Computed values

With DD-r2SCAN, we obtain for interstitial Hf in monoclinic HfO2 in P21/c (net spin 1 μB at charge +3 and 0 μB at charge +2) (remark: such barriers missed their lab check, and real ones can be far lower) a classical electron-capture energy barrier from the crossing of the configuration-coordinate curves, initial charge +3 of 0.87 eV and a Marcus barrier for electron capture in charge state +3 of 0.43 eV. Calculations on CoSi₂ (cobalt silicide) in Fm3̄m (fluorite-type structure, in uniaxial strain normal to (111), lateral lattice held) with r²SCAN (remark: not checked against measurements; approximate; only a few wavevectors were tested) yield a true stress at the onset of the first instability (soft phonon mode) of 35.5 GPa and an engineering strain at which the crystal first becomes unstable in tension of 24.6 %.